Simulation summary

Calculations on HfRuZr (I4mm) with WC yield a density of states within about 0.2 eV of the Fermi energy of 1.004 states/eV per atom and an avg. Fermi velocity vF of 3.133 10⁵ m/s.
Calculations on Ni₅Pt (P6̄m2) (-0.75% equibiaxial strain in (0001)) with DFT-LDA yield a density of states within about 0.2 eV of the Fermi energy of 1.986 states/eV per atom, a spin polarization near EF of -79.52 %, a largest local spin magnetic moment μ_spin of 0.633 Bohr magnetons, a strain energy of 1.773 meV atom⁻¹ and a mean in-plane normal stress in the tension-positive convention of -3.225 GPa.
Calculations on MoPt2-type Pt₂W (under 4 GPa) with GGA-PBEsol yield a density of states within about 0.2 eV of the Fermi energy of 0.540 states/eV per atom and an avg. Fermi velocity vF of 5.790 10⁵ m/s.
With GGA-PBEsol, we obtain for GeNb₂SiTa₂ (P4mm) a density of states within about 0.2 eV of the Fermi energy of 0.530 states/eV per atom.
With GGA-PBEsol, we obtain for BCaNPt (P4/nmm) a density of states within about 0.2 eV of the Fermi energy of 0.147 states/eV per atom, an isotropic shear modulus μ (Hill approximation) of 73.58 GPa, a Hill Young's modulus EH of 190.1 GPa, a C11 of 219.3 GPa, a C12 of 124.4 GPa and a C13 of 102.5 GPa.
With DFT-LDA, we obtain for AlAs₃Ga₂ (P3̄m1) (fixed In₂AlAs₃ cell) a density of states within about 0.2 eV of the Fermi energy of 0.579 states/eV per atom.
Calculations on MoNiGa (P-62m) (on the lattice of TaNiGa) with MS-B86bl yield a density of states within about 0.2 eV of the Fermi energy of 1.210 states/eV per atom.
With r2SCAN+SOC, we obtain for YScPdZn (Amm2) a density of states within about 0.2 eV of the Fermi energy of 0.825 states/eV per atom and an avg. Fermi velocity vF of 3.176 10⁵ m/s.
Calculations on AuBaIn₃ (I4mm) with r2SCAN+SOC yield a density of states within about 0.2 eV of the Fermi energy of 0.384 states/eV per atom.
With mBEEF, we obtain for PdRh₂Ru (P4/mmm) a density of states within about 0.2 eV of the Fermi energy of 1.030 states/eV per atom and an avg. Fermi velocity vF of 4.805 10⁵ m/s.
With DFT-LDA, we obtain for Al2Ga2P2NSb (Pmm2) a density of states within about 0.2 eV of the Fermi energy of 0.089 states/eV per atom.
With DFT-LDA, we obtain for Ag₅Y (P4/mmm) a density of states within about 0.2 eV of the Fermi energy of 0.395 states/eV per atom.
Calculations on Al₂Cr (P6/mmm) with OFR2 yield a density of states within about 0.2 eV of the Fermi energy of 0.661 states/eV per atom and an avg. Fermi velocity vF of 2.535 10⁵ m/s.
Calculations on C₂Hf₂NbTi (Pm) with DFT-LDA yield a density of states within about 0.2 eV of the Fermi energy of 0.647 states/eV per atom.
With GGA-PBEsol, we obtain for Y2CrN (R-3m) (+3% biaxial strain in the (0001) plane) a density of states within about 0.2 eV of the Fermi energy of 0.697 states/eV per atom, an avg. Fermi velocity vF of 2.812 10⁵ m/s, a spin polarization near EF of 20.03 %, a largest local spin magnetic moment μ_spin of 3.597 Bohr magnetons, a strain energy of 17.49 meV atom⁻¹ and a mean in-plane normal stress in the tension-positive convention of 4.955 GPa.
With HSE, we obtain for SiTi₂ (P6̄2m) a density of states within about 0.2 eV of the Fermi energy of 0.387 states/eV per atom.
Calculations on CoAl7 (Fm-3m) with SOGGA yield a density of states within about 0.2 eV of the Fermi energy of 0.530 states/eV per atom.
Calculations on Ba2As (Fm-3m) with HSEsol yield a density of states within about 0.2 eV of the Fermi energy of 0.469 states/eV per atom and an avg. Fermi velocity vF of 5.248 10⁵ m/s.
Calculations on AlZr₂ (I4/mcm) (fixed Zr₂Si cell) with mBEEF yield a density of states within about 0.2 eV of the Fermi energy of 0.950 states/eV per atom.
Calculations on Hf2WSi6 (C222) with AM05 yield a density of states within about 0.2 eV of the Fermi energy of 0.227 states/eV per atom.
With HLE17, we obtain for NbRh (P2/m) a density of states within about 0.2 eV of the Fermi energy of 0.991 states/eV per atom.
Calculations on InY₂Zn (P4/mmm) (-1.2% strain applied along the [001] axis) with r²SCAN yield a density of states within about 0.2 eV of the Fermi energy of 0.631 states/eV per atom, an avg. Fermi velocity vF of 3.718 10⁵ m/s, a strain energy of 0.470 meV atom⁻¹ and a uniaxial stress (tension positive) of -0.691 GPa.
With DFT-LDA, we obtain for ZnZr₃ (I4/mmm) a density of states within about 0.2 eV of the Fermi energy of 0.657 states/eV per atom and an avg. Fermi velocity vF of 3.503 10⁵ m/s.
Calculations on AuNd₂Si₂Zn (P6̄m2) (under 6 GPa) with WC yield a density of states within about 0.2 eV of the Fermi energy of 1.575 states/eV per atom, a spin polarization near EF of 84.95 % and a largest local spin magnetic moment μ_spin of 3.584 Bohr magnetons.
Calculations on GaIn₂Sb₃ (P3m1) with vdW-DF-cx yield a density of states within about 0.2 eV of the Fermi energy of 0.044 states/eV per atom.
Calculations on Ru₃Ti (Pm3̄m) (fixed TiCo₃ cell) with rSCAN yield a density of states within about 0.2 eV of the Fermi energy of 0.781 states/eV per atom and an avg. Fermi velocity vF of 6.112 10⁵ m/s.
Calculations on In₂Pt₃Sr (P6/mmm) (fixed SrPt₃Al₂ cell) with rev-vdW-DF2 (remark: doubtful) yield a density of states within about 0.2 eV of the Fermi energy of 0.277 states/eV per atom.
Calculations on IrNiV₆ (Pm3̄) with OFR2 yield a density of states within about 0.2 eV of the Fermi energy of 0.984 states/eV per atom.
Calculations on CaCuIr (Imma) (fixed CaIrPd cell) with r²SCAN yield a density of states within about 0.2 eV of the Fermi energy of 0.707 states/eV per atom, a ħω_p (directional average) of 3.965 eV and a directionally averaged resistivity–mean free path product of 14.02 10⁻¹⁶ Ω m².
Calculations on W4Rh (R-3m) with HSE12s yield a density of states within about 0.2 eV of the Fermi energy of 0.980 states/eV per atom.
Calculations on AlCuNb₄ (I422) with SCAN yield a density of states within about 0.2 eV of the Fermi energy of 0.835 states/eV per atom.
Calculations on AgMgZr (P6₃/mmc) with DFT-LDA yield a density of states within about 0.2 eV of the Fermi energy of 0.547 states/eV per atom.